First-principles data

Formula & Space group & Case & Functional & Result \\
\hline
FeYSbO6 & P312 & - & r2SCAN+U and PBEsol+U & strongest infrared line 470 cm-1; strongest infrared line's intensity 3075 km/mol; total infrared intensity 7734 km/mol; highest polar longitudinal frequency 667 cm-1 \\
La2SiO4Se & Pbcm & at 300 K & DFT-r2SCAN & lattice thermal conductivity within one 100 nm grain (a) 1.6 W/(m K); lattice thermal conductivity within one 100 nm grain (b) 2.0 W/(m K); lattice thermal conductivity within one 100 nm grain (c) 1.6 W/(m K) \\
tetragonal BiOI & P4/nmm & electrons & r2SCAN + SOC & highest power factor over relaxation time (with a coefficient of at least 100 microvolt per K, 900 K) 17 ×10¹⁰ W/(m K² s) \\
SrS4O13 & C2/c & - & DFT-r2SCAN & electronic permittivity 2.46; ionic permittivity 4.54; refractive index 1.57; birefringence 0.049; reflectance below the gap 0.049; electronic polarisability 19.0 Å³ per formula unit \\